Simulation summary

| formula | symmetry | system | theory | result |
|---|---|---|---|---|
| MnFeSe$_{2}$ | P-4m2 | free-standing 2D crystal, 2 layers thick | rev-vdW-DF2 | mean distance to the closest neighbouring atom 2.356 angstrom; thickness between the outermost atoms 8.806 angstrom; mean interlayer spacing ⟨d⟩ 5.719 angstrom |
| ScNbSi$_{4}$ | Amm2 | - | SevenNet-l3i5 (machine-learned potential) | volume 15.9 Å³ per atom |